Calculations on KCaAsO4 (Cmcm, No. 63) with r2SCAN meta-GGA yield an electron density-of-states effective mass of 0.48 m_e, an effective DOS Nc (T = 300 K) of 8.4e+18 per cm³, a splitting between the lowest and second-lowest conduction bands of 1.74 eV, a hole effective mass of 5.6 m_e, a density of states effective mass of holes of 12 m_e and an effective density of states in the valence band at 300 K of 1e+21 per cm³.
With r2SCAN meta-GGA, we obtain for ZrAg2Zn3 (P4/mmm, No. 123) a CIELAB lightness L* of 81, a CIE a* of 6, a CIELAB b* of 16 and a CIELAB chroma C* of 17.